First-principles data

Formula, Case, Method, Remark, "Ge 3d5/2 core ionization energy (relative to the vacuum level of the surface with no adsorbate, calibrated using one experimental peak) [eV]", Ge 3d5/2 binding energy shift relative to the substrate peak [eV]
"bare Ge(100), with buckled dimers (p(2×2))", "surface Ge atom (bonded to 3 Ge, and to C of the adsorbate; 0.5 Å below the adsorbate-free surface's top heavy atom) beside the adsorbed product of the step MgCp2 → Mg(C5H5)* + C5H5*, coverage 0.78 per nm²", HSE06 ΔSCF on r²SCAN+rVV10 geometries, "its lab check passed, but had no case like this; a 3p hole stands in for the 3d one; the product may have lower forms", 34.24, 0.42